First-principles data

bare monoclinic ZrO2(-111), band of the Mo-Cl stretch of Cl bonded to Mo (one mode per cell) at the reacting site after the step MoO2Cl2 → MoO2Cl* + Cl*, 1.3 nm² cell | rev-vdW-DF2 (remark: the product may have lower forms) | mean bond distance of the stretching bonds: 2.261 Å
aqueous Zn(OH)(H2O)2-TeH, before any attack on the bond shown by the dash | B3LYP-D4/C-PCM | Zn-Te bond distance (bond to the leaving group): 2.582 Å